First-principles data

formula  space group  case  method  remark  log10 of the equilibrium association constant K = [XY]/([X][Y]) in dilute solution at 100 °C (pair and free-solute concentrations per host atom)  log10 of the equilibrium association constant K = [XY]/([X][Y]) in dilute solution at 400 °C (pair and free-solute concentrations per host atom)
Ru  P63/mmc, no. 194  Al-S complex formed by replacing two Ru atoms with one Al and one S, periodic simulation cell of 96 sites  RPBE on rescaled r2SCAN geometries  not checked against measurements; the interaction reaches far, so further shells and periodic images may matter; only an order of magnitude, with no vibrational entropy  4.6  2.8
Cu  Fm-3m  Rh-H pair (Rh on Cu's site and interstitial H), 108-site supercell  RPBE on rescaled r2SCAN geometries  not checked against measurements; only an order of magnitude, with no vibrational entropy  4.2  2.7